Calculated properties

Ti on Mo's site next to a vacancy of S in 2H-MoS2 (space group P63/mmc) was studied in r2SCAN, where its lowest energy found relative to the nearest pair (charge -2, 3.98 Å apart) equals 0.11 eV, its lowest energy found relative to the nearest pair (charge -2, 4.61 Å apart) equals 0.22 eV and its lowest energy found relative to the nearest pair (charge -2, 5.08 Å apart) equals 0.18 eV.

Within r2SCAN with HSE06 band edges, vanadium at the Ga position in ordered AgGaSe₀.₅S₁.₅ (space group C2, no. 5) (in the growth regime where the defect forms most readily) is found to have a formation energy with Fermi level in mid gap of 0.62 eV.

Oᵢ in WSb₂O₆ (space group P-1, no. 2) (in the growth regime where the defect forms most readily) was studied in r2SCAN with HSE06 band edges (remark: further charges may be stable), where its formation energy with Fermi level at valence band top (charge +2) equals 0.99 eV, its formation energy with Fermi level at valence band top (charge +1) equals 1.65 eV, its formation energy with Fermi level at valence band top (charge 0) equals 2.28 eV, its formation energy with Fermi level at valence band top (charge -1) equals 4.49 eV and its formation energy with Fermi level at valence band top (charge -2) equals 6.25 eV.

Within r2SCAN, a (221)-oriented Pd₃Zn₅ surface (space group Cmmm, no. 65) (PdZn-terminated, with PdZn₃ beneath) is found to have an outer atoms move out from slab middle (Zn) of 0.04 Å and an outer atoms move out from slab middle (Pd) of -0.20 Å.

Within r2SCAN, the (10-12) surface of LaGaTeO6 (space group P-31c) (ending in 2 O over 2 O and GaTe) is found to have an outer atoms move out from slab middle (O) of -0.03 Å.

Within r2SCAN with HSE06 band edges, V(Sc) in YScO₂Se (space group P2₁/m, no. 11) is found to have a unpaired electrons (charge -2) of 1 and a unpaired electrons (charge -3) of 0.00.

Within r2SCAN with HSE06 band edges, F on O's site in Sr3CaO4 (space group Cmmm) (site 4i at 0 0.26 0, in the growth that favours it most) is found to have a formation energy with Fermi level at valence band top (charge +1) of -3.56 eV and a formation energy with Fermi level at valence band top (charge 0) of 1.23 eV.

YTe₂ (space group P4/nmm, no. 129) was studied in r2SCAN+rVV10, where its formation energy equals -1.4 eV per atom.

Ca on Er's site in ErPO4 (space group I41/amd) was studied in r2SCAN with HSE06 band edges (remark: further charges may be stable), where its zero phonon line (electron capture at charge 0) equals 6.88 eV, its relaxation energy (electron capture at charge 0) equals 1.26 eV, its mean phonon energy (electron capture at charge 0) equals 78 meV, its lower bound on the Huang Rhys factor (electron capture at charge 0) equals 16.2, its classical barrier to nonradiative capture (electron capture at charge 0) equals 6.28 eV and its emission peak if radiative (electron capture at charge 0) equals 5.62 eV.

SrBiO₂Br (space group Cmcm, no. 63) was studied in r2SCAN with HSE06 band edges, where its p type limit above valence band equals 0.54 eV and its n type limit below conduction band equals 0.82 eV.

Within HSE06, a V(O)-As(Si) pair in α-quartz SiO₂ (remark: the host may rearrange around As_Si–v_O(+2); As_Si–v_O(+2) may not be converged) is found to have a binding energy (positive if they attract) (As_Si(+1) + v_O(+1) → As_Si–v_O(+2)) of 1.59 eV.

Sn vacancy in cubic BaSnO3 (space group Pm-3m) was studied in r2SCAN with HSE06 band edges, where its emission width at 300 K (hole capture at charge 0) equals 0.49 eV.

a (10-10)-oriented YMn₆Ge₆ surface (space group P6/mmm, no. 191) (terminated by 2 Ge, with 4 Mn beneath and, on the other side, YMn₂Ge₂-terminated, with 2 Ge beneath) was studied in r2SCAN, where its mean surface energy equals 1.35 J/m² and its mean tensile surface stress averaged over directions equals 0.1 N/m.

Zn(P) in Sr₂ZnP₂ (space group Cmc2₁, no. 36) (lattice site 4a (0 0.17 0.72), growth environment most favourable for its incorporation) was studied in r2SCAN+rVV10 with HSE06 band edges (remark: further charges may be stable), where its formation energy with Fermi level at valence band top (charge +3) equals 0.58 eV, its formation energy with Fermi level at valence band top (charge +2) equals 0.87 eV, its formation energy with Fermi level at valence band top (charge +1) equals 1.09 eV, its formation energy with Fermi level at valence band top (charge 0) equals 1.72 eV, its formation energy with Fermi level at valence band top (charge -1) equals 2.67 eV and its formation energy with Fermi level at valence band top (charge -2) equals 4.13 eV.

V(Cl) in PbFCl-type SrClF was studied in DD-RSH-CAM, where its transition level above valence band (+1/0) equals 6.96 eV, its transition level below conduction band (+1/0) equals 2.46 eV, its transition level above valence band (0/-1) equals 7.92 eV and its transition level below conduction band (0/-1) equals 1.50 eV.

V(Ta) in TaRuAs (space group F-43m, no. 216) (in the growth regime where the defect forms most readily) was studied in r2SCAN with HSE06 band edges, where its formation energy with Fermi level in mid gap equals 1.74 eV.

Within HSE06, the (010) surface of Sr2Fe3O3Se2 (space group Pbam) (ending in Se over Sr, from the bulk band edges) is found to have an ionization potential of 4.4 eV.

The (010) surface of Li2Ti6O13 (space group C2/m) (ending in Li2Ti6O13 over Li2Ti6O13, from the bulk band edges) was studied in r2SCAN, where its electron affinity equals 3.8 eV.

Within r2SCAN+U, a (100)-oriented beta-NiB₄O₇ surface (O-terminated, with B beneath) is found to have a filled surface states above valence top of 0.89 eV and a tensile surface stress averaged over directions of 3.1 N/m.

Within r2SCAN, a (001)-oriented Y₈Si₁₁ surface (space group Imm2, no. 44) (terminated by 2 Y, with 2 Si and Si beneath) is found to have a work function of 2.4 eV.

Within r2SCAN, a (100)-oriented YCoGa surface (space group Pnma, no. 62) (Y-terminated, with Co beneath) is found to have a tensile surface stress averaged over directions of 1.3 N/m.

Na₃BiO(OH)₄·2H₂O (space group P-1, no. 2) was studied in HSE06, where its calculated layer band gap equals 4.76 eV.

The (21-30) surface of SrBPO5 (space group P3121) (ending in O (out of BO2) over O (out of BO3), SrPO2 (out of Sr2BP2O2), O, SrP (out of SrPO), BO (out of BO2), O, 2 O (out of 3 O), O, BO3, SrBPO2 (out of Sr2BP2O2), O, SrP (out of SrPO) and BO2, from the bulk band edges) was studied in r2SCAN, where its electron affinity equals 1.1 eV.

a (20-1)-oriented Sc₂FeGe₂ surface (space group C2/m, no. 12) (Sc-terminated, with Ge beneath) was studied in r2SCAN, where its moment within spheres of topmost atoms (Fe) equals 2.42 μB.